DFT results

According to OFR2, Bi3Al3Pd (space group I4mm) (constrained to the PdIn3Bi3 lattice) (remark: doubtful: a control may not isolate what it is meant to, or may not be quite as described) has a mean density of states in a window of roughly ±0.2 eV centred on E_F of 0.576 states/eV per atom.

According to r2SCAN meta-GGA, B2 RuV (space group Pm-3m) (uniaxial [111] strain of +2.4%) has a mean density of states in a window of roughly ±0.2 eV centred on E_F of 1.584 states/eV per atom, an average Fermi velocity of 3.122 10⁵ m/s, a strain energy E_s of 6.240 meV atom⁻¹ and a σ_uniaxial (tensile > 0) of 6.160 GPa.

At the SOGGA11 level, AlPtAgTi (space group I-4m2) shows a mean density of states in a window of roughly ±0.2 eV centred on E_F of 0.447 states/eV per atom and an average Fermi velocity of 2.813 10⁵ m/s.

At the r2SCAN meta-GGA level, BaZnSi (space group P63/mmc) shows a mean density of states in a window of roughly ±0.2 eV centred on E_F of 0.231 states/eV per atom.

At the GGA-PBEsol level, iron platinum (space group R-3m) shows a mean density of states in a window of roughly ±0.2 eV centred on E_F of 0.764 states/eV per atom, an average Fermi velocity of 4.432 10⁵ m/s, an electron spin polarization in an energy window around E_F of -49.30 %, a maximum atom-resolved spin moment of 2.828 μB and an energy difference ΔE with respect to the P4/mmm phase of 112.2 meV atom⁻¹. Measurements on FePt (CuAuI type, P4/mmm) find an ordered moment of 2.8 μB (for Fe, 300 K, atomically ordered).

At the r2SCAN meta-GGA level, Bi2MnAlO6 (space group P4/mmm) shows a mean density of states in a window of roughly ±0.2 eV centred on E_F of 0.187 states/eV per atom, an electron spin polarization in an energy window around E_F of 83.05 % and a maximum atom-resolved spin moment of 3.618 μB.

At the vdW-DF-C09 level, SnAgSb (space group P3m1) (+0.5% equibiaxial strain in (0001)) (remark: doubtful: it relaxed to a cell whose proportions differ from the given one's by over 8%) shows a mean density of states in a window of roughly ±0.2 eV centred on E_F of 0.505 states/eV per atom, an average Fermi velocity of 9.011 10⁵ m/s, a strain energy E_s of 0.240 meV atom⁻¹ and an average in-plane stress (σ_xx + σ_yy)/2 (tensile > 0) of 0.128 GPa.

According to rSCAN, NiRuSc2 (space group Fm-3m) has a mean density of states in a window of roughly ±0.2 eV centred on E_F of 0.413 states/eV per atom and an average Fermi velocity of 4.480 10⁵ m/s.

According to r2SCAN meta-GGA, TiMoN (space group I41md) (+2% uniaxial strain along [110], other dimensions held) has a mean density of states in a window of roughly ±0.2 eV centred on E_F of 0.748 states/eV per atom, a strain energy E_s of 5.989 meV atom⁻¹ and a σ_uniaxial (tensile > 0) of 7.976 GPa.

According to HSE06 hybrid DFT, CuS (space group F-43m) has a mean density of states in a window of roughly ±0.2 eV centred on E_F of 0.663 states/eV per atom and an average Fermi velocity of 6.098 10⁵ m/s.

At the GGA-PBEsol level, PtCu4Ag2 (space group Imm2) (+3.6% strain along the [100] axis, no transverse cell relaxation) shows a mean density of states in a window of roughly ±0.2 eV centred on E_F of 0.312 states/eV per atom, a strain energy E_s of 10.93 meV atom⁻¹ and a σ_uniaxial (tensile > 0) of 7.194 GPa.

At the mTASK level, Zr6GeSi (space group P-6m2) shows a mean density of states in a window of roughly ±0.2 eV centred on E_F of 0.611 states/eV per atom.

According to PBEsol+SOC, HgCd4O5 (space group I4/m) has a mean density of states in a window of roughly ±0.2 eV centred on E_F of 0.166 states/eV per atom.

At the HSE06 hybrid DFT level, SnInCu (space group F-43m) shows a mean density of states in a window of roughly ±0.2 eV centred on E_F of 0.307 states/eV per atom and an average Fermi velocity of 13.69 10⁵ m/s.

According to vdW-DF-C09, Al3BN3P (space group Cm) has a mean density of states in a window of roughly ±0.2 eV centred on E_F of 0.029 states/eV per atom.

According to WC, Al7Ti2 (space group Fmmm) has a mean density of states in a window of roughly ±0.2 eV centred on E_F of 0.515 states/eV per atom.

At the HSE06 hybrid DFT level, ReV (space group Imma) shows a mean density of states in a window of roughly ±0.2 eV centred on E_F of 0.363 states/eV per atom and an average Fermi velocity of 6.820 10⁵ m/s.

According to GGA-PBEsol, SmAg2Ge2 (space group I4/mmm) (-2% biaxial strain in the (001) plane) has a mean density of states in a window of roughly ±0.2 eV centred on E_F of 2.332 states/eV per atom, an electron spin polarization in an energy window around E_F of 88.30 %, a maximum atom-resolved spin moment of 5.399 μB, a strain energy E_s of 6.255 meV atom⁻¹ and an average in-plane stress (σ_xx + σ_yy)/2 (tensile > 0) of -2.375 GPa.

According to GGA-PBEsol, LiAg3 (space group Pm-3m) (remark: doubtful) has a mean density of states in a window of roughly ±0.2 eV centred on E_F of 0.273 states/eV per atom.

At the GGA-PBEsol level, MgTi6S2 (space group P-62m) shows a mean density of states in a window of roughly ±0.2 eV centred on E_F of 0.600 states/eV per atom.

According to HSEsol, ZnPd2Ag (space group Fm-3m) has a mean density of states in a window of roughly ±0.2 eV centred on E_F of 0.130 states/eV per atom.

According to GGA-PBEsol, Sn4AuSb (space group R-3m) has a mean density of states in a window of roughly ±0.2 eV centred on E_F of 0.439 states/eV per atom.

At the r2SCAN+SOC level, Bi2SnCd (space group Fm-3m) (external pressure of 6 GPa) shows a mean density of states in a window of roughly ±0.2 eV centred on E_F of 0.575 states/eV per atom and an average Fermi velocity of 7.728 10⁵ m/s.

At the HSE12 level, WC-type niobium mononitride (strained +1.5% in shear between [1-100] and [0001]) shows a mean density of states in a window of roughly ±0.2 eV centred on E_F of 0.021 states/eV per atom.

According to MN15-L, GaAgTi (space group P6_3/mmc) (+1.5% equibiaxial strain in (0001)) has a mean density of states in a window of roughly ±0.2 eV centred on E_F of 0.850 states/eV per atom.

According to GGA-PBEsol, hafnium monosilicide (space group P6_3/mmc) has a mean density of states in a window of roughly ±0.2 eV centred on E_F of 0.174 states/eV per atom, an average Fermi velocity of 4.403 10⁵ m/s, a G_VRH of 18.80 GPa, an E_Hill of 52.91 GPa, an energy difference ΔE with respect to the Pnma phase of 770.3 meV atom⁻¹ and a Poisson's ratio ν_H in the Hill approximation of 0.407.

According to PBEsol+SOC, Co2AgNi (space group P4/mmm) has a mean density of states in a window of roughly ±0.2 eV centred on E_F of 1.412 states/eV per atom, a maximum atom-resolved spin moment of 1.722 μB and a highest atom-resolved orbital moment m_L in absolute value of 0.103 μB.

At the DFT-LDA level, Ga3In2As2Sb3 (space group R3m) (constrained to the In2Ga3P2Sb3 lattice) shows a mean density of states in a window of roughly ±0.2 eV centred on E_F of 0.041 states/eV per atom.

According to HSE06 hybrid DFT, Ag6TaMg (space group P4/mmm) has a mean density of states in a window of roughly ±0.2 eV centred on E_F of 0.515 states/eV per atom.

According to TPSS, RuTi3 (space group P4/mmm) has a mean density of states in a window of roughly ±0.2 eV centred on E_F of 1.244 states/eV per atom and an average Fermi velocity of 2.733 10⁵ m/s.

According to rVV10, MoNi2S2Se4 (space group P3m1) has a mean density of states in a window of roughly ±0.2 eV centred on E_F of 0.465 states/eV per atom.

At the r2SCAN meta-GGA level, SnTa4C2As (space group P-6m2) (+2.4% equibiaxial strain in (0001)) shows a mean density of states in a window of roughly ±0.2 eV centred on E_F of 0.320 states/eV per atom, a strain energy E_s of 13.82 meV atom⁻¹ and an average in-plane stress (σ_xx + σ_yy)/2 (tensile > 0) of 6.441 GPa.